GAM predicts that Sr3Cu2O5(010) (Immm) (5.9 Å thick) has a calculated direct band gap of 0.148 eV.

PET-OMat-S (machine-learned potential) gives MgHfPtPd (F-43m) a cell volume per atom of 17.2 Å³ per atom.

PBEsol predicts that the (110) surface of LaYRhCu (F-43m) (9.9 Å film) has a surface energy γ of 0.92 J/m².

HSE06 predicts that SrCuGaN(100) (P4/nmm) (11.2 Å thick) (remark: doubtful) has a vacuum work function of 2.62 eV.